Computed values

Crystal, Symmetry, Case, Method, N(E) within ~0.2 eV of EF [states/eV per atom], Mean Fermi speed [10⁵ m/s]
Au2CaMg, P4/mmm, +2.4% shear strain between [100] and [001], MGGAC, 0.375, 8.593